First-principles data

At the r2SCAN+D3(BJ) level, In_Cd (site 5 of 5) in Cd5Zn5S8Te2 (space group P1) (1 in 10) (remark: doubtful: it includes the strain energy of another functional's geometry) shows a substitution energy of 1.16 eV. At the HSE06 hybrid DFT level, Ga substituting for Si in Cu2HgSiSe4 (space group Pmn21) (1 in 4) (remark: doubtful: it includes the strain energy of another functional's geometry) shows a substitution energy of 0.23 eV. At the DFT (PBEsol) level, Cu_Zn in TaRh2Zn (space group I4/mmm) (1 in 8) shows a substitution energy of 0.45 eV. At the HSE06 hybrid DFT level, Ce_Hf in monoclinic hafnium oxide (1 in 8) (remark: doubtful: two programs disagree under PBEsol) shows a substitution energy of 0.57 eV.